Calculated properties

When PdY2Si3 (space group Fmmm) is calculated with DFT-r2SCAN, the theoretical band gap E_g is 0.00 eV. We ran r2SCAN+rVV10 on C15H8Co2MoO8 (space group P-1) and found that its nearest-neighbour H–C distance is 1.08 Å, its nearest-neighbour C–O distance is 1.15 Å, its shortest C–C distance is 1.42 Å, its nearest-neighbour Co–C distance is 1.73 Å and its nearest-neighbour Mo–C distance is 1.96 Å. When Al2ZnZr3 (space group P4/mmm) is calculated with DFT-r2SCAN, the interband ε_2 at 3 eV is 15 and the interband ε_2 at 5 eV is 8.9. We ran DFT-r2SCAN on GaAgCa2 (space group Fm-3m) and found that its dip position in the reflection spectrum is 580 nm and its reflectance at the local minimum of the reflection spectrum is 36 %.